First-principles data

crystal  symmetry  case  theory  remark  result
Mo3Se4  R-3  Se migration by the vacancy mechanism, path: the easiest  r²SCAN on a learned potential's paths  -  diffusion energy barrier 1.48 eV
Sr2PdZrO6  P21/c  strontium vacancy migration, ion charge: 2, path: the easiest  HSE06 on a learned potential's paths  -  diffusion energy barrier 3.13 eV
NaI  -  iodine vacancy migration, rock-salt, singly positive  RPA+ on HSE06's orbitals  -  barrier height for a single migration step of 4.57 Å (shortest jump length) 0.77 eV
ZrO2  -  zirconium-vacancy-assisted migration of zirconium-site aluminum, monoclinic, net charge -5  RPA+ on r²SCAN's orbitals  The guest and the vacancy have formal charges of one sign, so they may repel, and be kept together only by the definition; this method missed its lab check  migration energy along the [0 0 1] direction 1.86 eV
ZnO  -  zinc-vacancy-assisted migration of zinc-site sodium, triply negative  r2SCAN  The guest and the vacancy have formal charges of one sign, so they may repel, and be kept together only by the definition; this method missed its lab check  migration energy within the (0 0 1) plane 1.18 eV
InP  -  indium-vacancy-assisted migration of indium-site gallium, triply negative  RPA+ on HSE06's orbitals  this method missed its lab check  ΔE_m for three-dimensional migration 2.25 eV
GeO2  P42/mnm  antimony diffusing interstitially, rutile, net charge +5  HSE06  -  migration energy along [0 1 0] 2.53 eV
GaN  -  Cl migration by the interstitial mechanism, wurtzite, charge -1  RPA+ on HSE06's orbitals  this method missed its lab check  migration energy within the (0 0 1) plane 1.25 eV